First-principles data

1. initially bare Si(100), with buckled dimers (p(2×2)), after adding 13.5 F per nm², one impact of a neutral 15 eV Ar atom, incident along the normal, on a line that passes 0.72 Å from F 1.0 Å above the top and 1.81 Å from Si 0.2 Å below the top, slab at 0 K: r2SCAN+rVV10 on r2SCAN geometries (remark: not checked against measurements; one trajectory, not a mean) residual energy change ΔE (relaxed slab and departed species at rest minus unperturbed slab and free projectile) 1.95 eV